First-principles data

Calculations on ferroelectric RbH2PO4 (Fdd2) with r2SCAN shifted to the HSE06 gap yield a long-wavelength refractive index of 1.51, an electronic part of the relative permittivity (εel) of 2.27, a RI at 589 nm of 1.52, a birefringence in the long-wavelength limit of 0.040, a birefringence at a wavelength of 589 nm of 0.041 and an Abbe number of 86. In experiments on RbH2PO4 (I-42d), the refractive index is 1.4926 (at 1064.2 nm, in the basal plane, 298 K).
With DFT-r2SCAN, we obtain for Cs2KRuO4 (I-4) a Néel point of 1.7 K, a mean-field estimate of the ordering temperature of 4.0 K, a Curie–Weiss temperature of -4.8 K, a magnon band width of 2.3 meV and a spin-wave velocity vsw (maximum) of 1.7 km s⁻¹.
With DFT-r2SCAN, we obtain for face-centered cubic Hf a Drude plasma frequency of 6.12 eV, an rms Fermi velocity ⟨v_F²⟩^(1/2) of 4.92 ×10⁵ m/s and a resistivity–mean free path product (ρλ) of 6.76 ×10⁻¹⁶ Ω m².
Calculations on PdZn2Al (P63/mmc) with DFT-r2SCAN yield a real relative permittivity (n² − k²) at 633 nm of -0.20 and an imaginary permittivity ε″ at 633 nm of 14.
Calculations on Zr2TiIn (C2/m) with DFT-r2SCAN yield a total magnetic moment per atom of 0.00 μB/atom.
Calculations on Ta3Nb3Sn2 (R32) with DFT-r2SCAN yield a shear elastic modulus of 23.8 GPa, a Young modulus of 68.5 GPa, a negative ratio of transverse to axial strain of 0.44, a volumetric mass density of 11.8 g/cc, a bulk modulus under hydrostatic loading of 181 GPa and a universal anisotropy factor AU of 3.8.
With DFT-r2SCAN, we obtain for LaAu2As2 (I4/mmm) a Drude plasma frequency of 4.61 eV, an rms Fermi velocity ⟨v_F²⟩^(1/2) of 6.48 ×10⁵ m/s, a resistivity–mean free path product (ρλ) of 15.9 ×10⁻¹⁶ Ω m², a ħω_p,min of 2.95 eV, a largest principal plasma frequency of 6.80 eV and a product of resistivity and electron mean free path along the most favourable axis of 7.76 ×10⁻¹⁶ Ω m².
With DFT-r2SCAN, we obtain for Li2PaO3 (Cmmm) a size of the spin moment per protactinium atom with spin-orbit interaction included of 0.70 μB.